DFT results

r2SCAN+rVV10 run on Tl2Ag2HfSe4 [P4_2/mcm, tetragonal] finished: magnetization M = 0.0 μ_B/atom
r²SCAN run on PuCrH8 [P4/nnc, tetragonal] finished: theoretical Eg^dir = 0.92 eV